DFT results

[DFT-r2SCAN] Y2Co3NiGe4 in P-4m2: energy of formation = -0.61 eV per atom
[DFT-r2SCAN] ZnBeO2 in Ia-3d: volume = 10.8 Å³ per atom
[DFT-r2SCAN] KMgMnAs2 in I-4m2: volume = 24.9 Å³ per atom
[DFT-r2SCAN] Ba4Sr4Y4Al3SiO17N2F in Cm: net moment = 0.00 μB per atom
[DFT-HSE06] Nd2Se2S in Pnma (remark: 4f levels left out): theoretical band gap = 1.07 eV
[r2SCAN+rVV10] BaMg2Bi2(11-20) slab in P-3m1: surface energy = 0.64 J/m²
[B3LYP] LaCu16Zn8Ge7S31Cl in Cm: volume = 20.3 Å³ per atom
[DFT-r2SCAN] BeZn2Si3As6(21-2) slab in C2: surface energy = 0.88 J/m²
[r2SCAN+rVV10] Sb4Se3S3 in P21/m, (001) surface: surface energy = 0.21 J/m²
[B3LYP] stannite Cu2ZnGeS4 in I-42m: theoretical least direct gap = 1.74 eV, density = 4.12 g/cm³, energy above competing phases = 7 meV/atom [lab value: band gap = 2.25 eV (stannite, 300 K, direct), density = 4.354 g/cm³ (stannite, 300 K, X-ray)]
[DFT-r2SCAN] Ta9Au2 in I4/mmm: volume = 17.8 Å³ per atom
[DFT-r2SCAN] Zr2Pt2N(0001) slab in P-3m1: work function = 3.97 eV
[DFT-HSE06] Ba4Al6O12Te in I-43m: theoretical least direct gap = 3.71 eV
[DFT-r2SCAN] Cu3Zr2N2S3 in R3m: bulk modulus = 120 GPa
[DFT-r2SCAN] LaMoN3 in R3c: energy of formation = -1.10 eV per atom
[r2SCAN+rVV10] Mg3Sn3Sb2I12 in P3m1: volume = 37.0 Å³ per atom
[DFT-r2SCAN] ScCoSi(101) slab in Pnma: surface energy = 1.58 J/m²
[r2SCAN+rVV10] PaOI3(001) slab in Cmcm: surface energy = 0.18 J/m²
[DFT-HSE06] SrMg23O24 in Fmmm: net moment = 0.00 μB per atom
[r2SCAN+rVV10] MnGeO4 in Cmmm: density = 5.74 g/cm³, energy above competing phases = 5 meV/atom, cohesive energy = 5.12 eV/atom
[G0W0 with spin-orbit coupling] Cs2Sr2Te3 in R-3m: theoretical band gap = 2.84 eV
[r2SCAN+rVV10] Hg3AlAsSF4 in P3m1: energy of formation = -1.87 eV per atom
[DFT-r2SCAN] Zr2Sn in Pnma: net moment = 0.00 μB per atom
[DFT-HSE06] ordered Sn0.1Si0.9 in I-4m2: theoretical least direct gap = 0.79 eV, theoretical band gap with spin-orbit coupling = 0.73 eV
[DFT-r2SCAN] HgAl2SiO6 in P21/c: bulk modulus = 144 GPa
[r2SCAN+rVV10] Ba3MgCdAs2Se2 in R3m, neutral Se-site vacancy: change of the net moment by a vacancy = 1.01 μB
[DFT-r2SCAN] CaAlO(BO3) in Ccc2, (010) slab: ionization potential = 6.52 eV
[DFT-r2SCAN] TlAgCd2Se4 in I-42m: bulk modulus = 49 GPa
[r2SCAN+U] SnV2O7 in Pa-3: bulk modulus = 67 GPa
[r2SCAN+rVV10] Pa2GeO6 in P21/m: shear modulus = 53 GPa, Young's modulus = 141 GPa
[DFT-r2SCAN] K3MoO5 in R-3m: net moment = 0.00 μB per atom
[r2SCAN+rVV10] B3 MgS: theoretical least direct gap = 4.12 eV